DFT results

Formula; System; Theory; Remark; log10(θ) at adsorption-desorption equilibrium for the intact molecule, 250 °C, reactions ignored
clean (110) facet of W; "tetrakis(dimethylamido)hafnium adsorbed on a full inhibitor layer of methanesulfonic acid (bound by MeSO3H → CH3SO3* + ½ H2; 6.1 per nm²), 1.48 nm² supercell, gas pressure 10 Pa"; transition-state theory on rev-vdW-DF2//r²SCAN+rVV10; "not checked against measurements; with estimated vibrations"; -9.8
OH-terminated amorphous SiO2 (4.1 OH nm⁻²); "tetrakis(dimethylamido)zirconium adsorbed on a full inhibitor layer of bis(dimethylamino)dimethylsilane (bound by SiMe2(NMe2)2 + H* → SiC4H12N* + C2H7N; 2.1 per nm²), less one molecule per cell,, 1.45 nm² supercell, gas pressure 10 Pa"; transition-state theory on rev-vdW-DF2//r²SCAN+rVV10; "not checked against measurements; one patch of a glass that a learned potential made; the reference layer relaxed to a lower form; the slab has a lower form; with estimated vibrations"; -9.3
clean (0001) facet of Ru; "tricarbonyl(trimethylenemethane)ruthenium adsorbed on a full inhibitor layer of methanesulfonic acid (bound by MeSO3H → CH3SO3* + ½ H2; 5.7 per nm²), 1.57 nm² supercell, gas pressure 10 Pa"; transition-state theory on r²SCAN+rVV10; "not checked against measurements; with estimated vibrations"; -10.5
amorphous Al2O3 with 7.2 OH per nm²; pentanenitrile adsorbed, 1.11 nm² cell, gas at 10 Pa; transition-state theory on HSE06-D3(BJ)//r²SCAN+rVV10; "not checked against measurements; one patch of a glass that a learned potential made; the slab has a lower form"; -3.1
β-Si3N4(0001) with mixed OH/NH termination (6.0 and 6.0 groups per nm², respectively); HfCl4 adsorbed, 1.50 nm² supercell, gas pressure 10 Pa; transition-state theory on HSE06-D3(BJ)//r²SCAN+rVV10; "not checked against measurements; includes a surface proton's move; the slab has a lower form"; 0.0
O-terminated TiN(111) with 1 ML O on the sites of the next N layer and H on 1/3 of the O atoms; Hf(NO3)4 adsorbed, 0.93 nm² supercell, gas pressure 10 Pa; transition-state theory on rev-vdW-DF2//r²SCAN+rVV10; "not checked against measurements; includes a rearrangement of the surface"; -2.1